sublimation La2(C2H12B2N)6(s) → La2(C2H12B2N)6(g) (C2H12B2N has SMILES [BH3-][N+]([BH3-])(C)C), molecular crystal, space group Pna21, 4 formula units per primitive cell, hypothetical packing copied from the Y analogue by r2SCAN+rVV10//rev-vdW-DF2 (remark: the same calculation in rev-vdW-DF2 missed its lab check on differences between like compounds) → static-lattice sublimation energy 167.8 kJ mol⁻¹, molar enthalpy of sublimation at T = 298 K, taken as the electronic sublimation energy minus 2RT 162.8 kJ mol⁻¹
gas-phase silylation reaction MoF$_5$ + SiHCl$_3$ → Mo(SiCl$_3$)F$_4$ + HF by ωB97X-D3(BJ) → entropy change of the reaction at 298 K and 1 bar -21.8 J/(mol K), zero-point energy correction to the reaction enthalpy -1.7 kJ mol⁻¹
interstitial Mo atom in amorphous hydrogenated silicon carbonitride, a-SiCN:H, containing 21 at.% H, charge +1, Fermi level at the gap centre, ⟨lowest-energy site⟩ averaged over the simulation cells by DD-PBE0 on r2SCAN geometries (remark: not checked against measurements; the glass is a bond-switching model; the guest binds to a flaw of the glass in some cells; the glass settled further in some cells) → insertion energy relative to an isolated Mo atom -3.93 eV
In-site-doped In$_2$O$_3$ (Ia-3) with [Bi]/([Bi] + [In]) = 3.12% (9.5×10²⁰ cm⁻³), r2SCAN cell dimensions of the dopant-free crystal, periodic neutral dopants on 6-coordinate sites with O ligands, local point group -3, spin-orbit effects excluded by TASK on r2SCAN geometries (remark: not checked against measurements; another form is close in energy, and other methods may prefer it; the conduction band edge is ill-defined) → doping-induced shift of the lowest level of the split conduction band edge -1.746 eV, fraction of conduction-band-edge spectral weight in the lowest of the split levels 22 %, shift of the second-lowest split CBM level upon doping 0.319 eV, spectral weight of the second-lowest level of the split conduction band edge 77 %
a regular Si-O bond near the interface of HfO2/nitrided SiO2 on Si(001), 1.4 Å into the amorphous SiO2 from interface 2, the first interface of SiO2 with HfO2, total charge 0, reaction: Si-O + H2O → Si-OH + H-O by HSE06 (remark: one path at one site in one model; not checked against measurements) → E$_a$,rev 0.41 eV
Ga grain-boundary diffusion in the Σ = 11 (113)[1$\bar{1}$0] symmetric tilt GB of FCC Cu by PBEsol (remark: the same calculation in r2SCAN missed its lab check) → E$_m$(Ga_Cu–V_Cu) along [1$\bar{1}$0] 0.39 eV, E$_m$(Ga_Cu–V_Cu) along [33$\bar{2}$] 0.87 eV, Ga interstitial(cy) migration barrier along [1$\bar{1}$0] 0.64 eV, Ga interstitial(cy) migration barrier along [33$\bar{2}$] 0.87 eV
amorphous In-Ga oxide (In:Ga = 3:1), O atom (neighbours In at 2.10 Å (which has 5 O), In at 2.13 Å (6 O), In at 2.14 Å (5 O); 2.3 Å from the defect) at interstitial H (charge -1; as H on metal; nearest metals Ga at 1.6 Å, In at 2.3 Å, In at 3.0 Å, Ga at 3.4 Å and In at 3.5 Å) by HSE06 ΔSCF on r2SCAN geometries (remark: not checked against measurements; a learned potential made the glass; usually not the lowest form at this charge; includes a lasting rearrangement of the glass; without the cell's charged background, about 0.2 eV higher per unit of positive charge) → O 1s core-level binding energy shift relative to the O average in the defect-free film -1.01 eV
C$_2$H$_2$ on Al/Co-terminated CoAl(110) with 7.7 preadsorbed Al(CH$_3$) per nm², simulation cell of 0.91 nm² in the surface plane by rev-vdW-DF2 (remark: this method missed its lab check on clean surfaces) → adsorption energy, with more negative values meaning stronger binding -1.73 eV, change in E$_{ads}$ with respect to the pristine surface (positive = less strongly bound) 1.33 eV
the reaction C2* → 2 C* on Al/Cu-terminated η2-CuAl(001) (axes b < c < a) by rev-vdW-DF2 (remark: not checked against measurements) → energy of reaction with all species adsorbed separately 0.72 eV
β-Ga2O3 (C2/m), Be on Ga's site next to a vacancy of Ga, charge -1, spin 1/2, on the Ga site with 4 O at a mean 1.84 Å and the Ga site with 6 O at a mean 2.00 Å, about C1 symmetry, nucleus: Ga with 4 O at 1.80 to 1.97 Å, 2.78 Å from the atom with the most spin by r2SCAN on HSE06 geometries (remark: this charge is never the stable one; the ground state is unsure; the isotropic part lacks core polarization; in a test radical the isotropic part was over 25% off the all-electron value) → ⁶⁹Ga isotropic hyperfine coupling -55.5 MHz, b(⁶⁹Ga) (axial hf term, A∥ = a + 2b) 1.87 MHz
a-Al$_2$O$_3$ on a-InGaZn$_4$O$_7$, Zn atom (bonded to 1 N at 1.90 Å and 3 O at 1.96 to 2.18 Å; bonded to the added N; 0.1 Å into the amorphous Al2O3 from the interface) at an O vacancy with 2 N in place of 2 O beside it (charge 0; 0.7 Å into the amorphous Al2O3 from the interface) in a stack by HSE06 (remark: one small model of the interface; includes a wider rearrangement of the stack; atoms move off their sites) → ground-state intrinsic atomic orbital (IAO) charge on the zinc atom 1.49 e
the gas-phase ligand exchange ReF6 + Al(CH3)2Cl → ReClF5 + Al(CH3)2F by ωB97X-D3(BJ) → length of the reacting Re–F bond in the first reactant 1.82 Å, MBO(Re–F) for the reacting bond in the first reactant 1.07, first reactant's Hirshfeld charge on rhenium 0.92 e, R_Al–Cl (reacting bond in reactant 2) 2.11 Å, Al–Cl Mayer bond order in the second reactant (reacting bond) 1.14, Hirshfeld charge on Al in the second reactant 0.58 e
an O vacancy near the interface of SiO2 on GaN(1-100), 0.7 Å into the amorphous SiO2 from interface 1, total charge 0, reaction: the O vacancy + H2 → 2 H on its cations by HSE06 (remark: one path at one site in one model; an end point may not be fully relaxed; the path dips below its start; the end differs between HSE06 and r2SCAN; not checked against measurements) → ΔE$_{rxn}$ 0.66 eV
Si$_{0.5}$Ge$_{0.5}$(100)-p(2×2) buckled-dimer surface, no adsorbates, etch step (*Ge)(*GeF)(*Si)SiF → the surface without it + SiF2(g) (SiF2 leaving, with its neighbour's F; once the site has reacted with 1 F2), periodic slab with a lateral area of 1.22 nm² by RPBE//r2SCAN+rVV10 (remark: not checked against measurements; for the first to leave a perfect terrace; it's only for a move to another site; one random arrangement of the alloy) → reaction energy to the adsorbed final state, before desorption 2.09 eV
cleavage of the Si–Si bond in the Si cluster model SiF$_3$-SiH(SiH$_3$)$_2$ by aqueous F⁻, explicit solvation by 3 further H2O, 1 mol dm⁻³ etchant, by an associative mechanism by DLPNO-CCSD(T)/CBS//B3LYP-D4 plus ωB97M-V/SMD solvation (remark: this method missed its lab check) → Gibbs free energy barrier at 25 °C (largest rise from the reactants or any preceding minimum) 61.1 kJ mol⁻¹, lg(k/s⁻¹) per bond from Eyring theory at 25 °C and c(etchant) = 1 mol/L 2.1
MgO (Fm-3m), Na on Mg's site next to a vacancy of Mg, charge -1, spin 1, about C2v symmetry, nucleus: O with 6 Mg at 2.09 to 2.16 Å, 2.78 Å from the atom with the most spin, mean of 2 alike by HSE06 → principal component of A(¹⁷O) with the smallest absolute value 1.28 MHz, principal component of A(¹⁷O) with the second-largest magnitude 1.31 MHz, oxygen-17 hyperfine interaction tensor eigenvalue farthest from zero -16.4 MHz, core correction A$_{1c}$ to the ¹⁷O Fermi-contact hyperfine coupling 4.88 MHz
polar orthorhombic (Pca21) HfO2 with Mg on 3.12% of the cation sites and Nb on 6.25% of the cation sites, stress-free, one quasi-random Hf29Nb2MgO64 cell by PBEsol (remark: not checked against measurements) → one third of the trace of the optical dielectric tensor 5.24
amorphous In-Ga-O with In:Ga = 1:5, Ga atom (neighbours O at 1.85, 1.87 and 1.89 Å; H at 1.56 Å; nearest metal Ga at 3.05 Å; 1.56 Å from the defect) at an O vacancy holding one H (charge -1; as H on metal; the missing O was bonded to 1 In and 2 Ga; nearest metals Ga at 1.7 Å, In at 1.8 Å, Ga at 2.2 Å, Ga at 3.2 Å and Ga at 3.3 Å) by r2SCAN (remark: such values missed their lab check; a learned potential made the glass; metals trap two of the electrons, and in HSE06 such forms are almost never as stable as charge +1) → C_Q(⁷¹Ga) -22.5 MHz, quadrupole asymmetry parameter η 0.29
monoclinic zirconia, $\mathrm{Te_{O}}$, q = +1, S = 1/2, 3-fold coordinated O site with a mean Zr–O distance of 2.09 Å, approximate C1 symmetry by DD-PBE0 on HSE06 geometries (remark: this charge is never the stable one) → total spin population on the O atoms 0.41 electrons, total spin population on the Te atoms 0.45 electrons, total spin population on the Zr atoms 0.14 electrons
the gas-phase ligand exchange RhF6 + SiH3N(CH3)2 → Rh(N(CH3)2)F5 + SiH3F by r2SCAN-D4//ωB97X-D3(BJ) (remark: not checked against measurements) → Δ‡H at 298 K (quartet path, vs. separated reactants) -116.0 kJ mol⁻¹
the reaction AlFI2* → AlFI* + I* on Al-terminated Ni2Al3(10-11) by RPBE//rev-vdW-DF2 (remark: this method puts whole depositions too far uphill) → energy of reaction with all species adsorbed separately -0.18 eV
otherwise clean InAs(110) surface, reaction CH3* + H* → CH4(g) (recombinative desorption) at two top atoms that face each other across a trough (In-CH3 and As-H), 1.57 nm² slab cell by transition-state theory on HSE06-D3(BJ)//r2SCAN+rVV10 (remark: r2SCAN+rVV10 missed its lab check on barriers) → base-10 logarithm of the barrier-crossing rate constant in s⁻¹ at 400 °C 5.0, base-10 logarithm of the barrier-crossing rate constant in s⁻¹ at 550 °C 6.2, base-10 logarithm of the barrier-crossing rate constant in s⁻¹ at 700 °C 7.1
molybdenum monocarbide (MoC) (P$\bar{6}$m2, #187), $\mathrm{Rh_{Mo}}$, element-rich limits at μ$_i$ = μ$_i$(pure element) or where a vacancy formation energy reaches zero, other compounds neglected by PBEsol on r2SCAN geometries (remark: not checked against measurements) → dissolution energy of Rh from bulk Rh (Mo-rich) 1.73 eV, dissolution energy of Rh from bulk Rh (C-rich) 1.28 eV
aqueous-phase reaction of H2O with Si(SiH$_3$)(OH)$_2$-SiH$_3$ (Si cluster model) that breaks the Si-Si bond, pure water, 2 explicit water molecules added, direct adduct-free alternative to the lowest pathway identified by ωB97M-V/SMD//B3LYP-D4 (remark: this method missed its lab check) → Gibbs free energy barrier at 25 °C (largest rise from the reactants or any preceding minimum) 99.5 kJ mol⁻¹